Computed values

gas-phase dissociative electron attachment e⁻ + InH2(OSiMe3) → InH(OSiMe3) + H⁻
functional: r2SCAN-D4//ωB97X-D3(BJ)
remark: not checked against measurements
thermochemical threshold at 0 K: 2.10 eV

ionizing electron–SbO2(OH) collision in the gas phase that yields the SbO2 cation, a neutral OH fragment and 2 free electrons
functional: B2GP-PLYP-D3(BJ)//ωB97X-D3(BJ)
remark: not checked against measurements; a ground state's spin is unsure
thermochemical threshold at 0 K: 13.15 eV

Si28B6P4O75 model of BPSG with three B and two P for every 14 Si, reaction Si-O + HF → Si-F + H-O of one molecule with one Si-O bond, at the bond site of the lowest-energy saddle point identified
functional: PBE0-D3(BJ) on r2SCAN+rVV10 geometries
remark: barely checked against measurements; the glass is a bond-switching model; probably about 0.2 eV too low, to judge by coupled cluster on molecules
activation energy relative to the molecule's lowest-energy state next to the bond: 0.91 eV

HfO2 in the polar orthorhombic Pca2_1 phase, coherent with the (001) plane of the polar phase at -2% biaxial strain, in its own most stable orientation
functional: DFT (LDA)
remark: not checked against measurements
energy above the polar Pca2_1 film: -24.3 meV per formula unit

[Ru(C5HF6O2)(H2O)4]2+ (solvent: water), octahedral, doublet, ligand bound by 2 carbonyl O; ligand, in any protonation state: hexafluoroacetylacetonate
functional: ωB97M-V/SMD//B3LYP-D4 with no outer waters
HOMO energy: -10.074 eV
LUMO eigenvalue (state may have diffuse character): -1.745 eV
ΔG_solv (implicit solvent): -940.1 kJ/mol
dipole moment μ about the centre of mass: 24.66 D

decomposition step of surface-bound cyclic CCCHCH(O)CHCH to cyclic CCCCHCH(O)CH plus adsorbed H on Mo(110)
functional: harmonic transition-state theory on RPBE//rev-vdW-DF2
log10 k_fwd (s⁻¹) at 200 °C: -0.6
log10 k_fwd (s⁻¹) at 300 °C: 1.9
log10 k_fwd (s⁻¹) at 400 °C: 3.6
log10 of the reverse rate constant in s⁻¹ at 300 °C, per site at unit coverages: 3.9

gaseous NbF4, name: niobium tetrafluoride
functional: binary-encounter-Bethe (BEB) theory on Hartree-Fock orbitals with an ωB97M-V threshold
remark: not checked against measurements; Hartree-Fock's electronic state may differ from DFT's
total cross section for ionization by electron impact at 10 eV: 0.0465 Å²
total cross section for ionization by electron impact at 12 eV: 0.152 Å²
total cross section for ionization by electron impact at 15 eV: 0.293 Å²
total cross section for ionization by electron impact at 20 eV: 0.782 Å²
total cross section for ionization by electron impact at 30 eV: 2.94 Å²
total cross section for ionization by electron impact at 50 eV: 5.33 Å²

the reaction SiCl3OC(CH3)(CHC(CH3)(O))* → acac* + SiCl3* on Si-terminated CoSi2(111), acac: acetylacetonate
functional: rev-vdW-DF2
remark: not checked against measurements; a lower, chelated state may have been missed
ΔE of reaction with adsorbates at infinite separation: -0.40 eV

C6H6* → cyclo[CCHCHCHCHCH]* + H* on the Co(0001) surface
functional: rev-vdW-DF2
remark: this method missed its lab check
forward activation barrier from the adsorbed reactant: 1.00 eV
energy of the activated complex relative to the reactant in the gas phase: -0.63 eV

Zr5ZnSb3 (No. 193), r2SCAN-optimized geometry
functional: LAK + Boltzmann transport with a constant relaxation time
remark: the same calculation in r2SCAN missed its lab check on Hall coefficients for a constant mean free path
ordinary R_H (B ∥ a, B → 0, 295 K): 9.12 ×10⁻¹⁰ m³/C
ordinary weak-field Hall coefficient at 295 K with the field along the c axis (negative for electron-like carriers): -25.8 ×10⁻¹⁰ m³/C
orientation-averaged normal Hall coefficient at 295 K (low field, negative for n-type conduction): -2.52 ×10⁻¹⁰ m³/C

amorphous In-Ga-Zn oxide (In:Ga:Zn = 4:2:3), O atom (bonded to 1 In and 2 Ga at 1.86 to 2.17 Å), defect-free, quenched sample 2
functional: DFT (r2SCAN)
remark: such values missed their lab check; a learned potential made the glass
C_Q(¹⁷O): 4.55 MHz
EFG tensor asymmetry: 0.41

niobium trialuminide (Al3Nb) (No. 139), magnesium incorporated on the niobium sublattice, tetragonal D0_22-ordered, space group I4/mmm (No. 139)
functional: PBEsol + defect scattering theory
remark: not checked against measurements; only the initial slope, as a whole at.% may add far less; may not be converged with the cell's size
Tr(Δρ_0)/(3c) (c → 0): 132 μΩ cm per at.%

rutile GeO2 (P42/mnm), Mn migration by the interstitial mechanism, path: the lowest for long-range travel along one line, charge +3
functional: DFT (r2SCAN)
remark: not checked against measurements
E_m: 0.66 eV
migration volume (positive if pressure raises the barrier): 1.3 Å3

indium gallium zinc oxide (ZnInGaO4) (No. 160), tungsten incorporated on the gallium sublattice, ordered model, q = +3, n_def = 1×10²⁰ cm⁻³, without phonon-carrier scattering
functional: HSE06 (partly with r2SCAN force constants) + T-matrix and Boltzmann transport
remark: the same calculation in r2SCAN missed its lab check on dopants that give free carriers; the defect's scattering is probably a little low; the real, disordered material conducts heat much less well
average phonon-defect relaxation rate 1/τ at 0.5 THz, force-constant change only: 0.028 ns⁻¹
average phonon-defect relaxation rate 1/τ at 1 THz, force-constant change only: 0.40 ns⁻¹
average phonon-defect relaxation rate 1/τ at 1.5 THz, force-constant change only: 1.9 ns⁻¹
average phonon-defect relaxation rate 1/τ at 2 THz, force-constant change only: 7.2 ns⁻¹
average phonon-defect relaxation rate 1/τ at 3 THz, force-constant change only: 63 ns⁻¹
average phonon-defect relaxation rate 1/τ at 4 THz, force-constant change only: 95 ns⁻¹

aqueous cleavage of the Ga-O bond of Ga(OH)2(H2O)-OZn(OH)(H2O)2 (a cluster model of an oxide of In, Ga, Zn or Sn, such as IGZO or ITO) by OH⁻, hydrolysis in 1 M etchant with 3 extra explicit solvent waters
functional: ωB97M-V/C-PCM//B3LYP-D4
remark: this method missed its lab check; the change with temperature is unreliable; the metal has fewer neighbors than in many solids, so may react far more easily than its film; the metal may hold too few waters; ωB97M-V's barriers on metals are below measured ones; forms with a further bridge, which can be much lower, were left out
log10 of the Eyring rate constant per bond (s⁻¹) at 80 °C and 1 M etchant: 6.9

Ge solute at the CSL-matched Cu(111)‖Ru(0001) interface, interfacial solute density of one atom per 0.72 nm², 13:12 surface cells in coincidence at 16.1°, ruthenium layer strained by -2.7% and -2.7%
functional: RPBE
remark: the same calculation in r2SCAN missed its lab check; an idealized interface, with no sites tried inside the Ru; the conductor would break within itself first
Δ(2γ_int) per solute atom in the Rice-Wang model, solute on the Ru fracture surface (negative = embrittling): -0.55 eV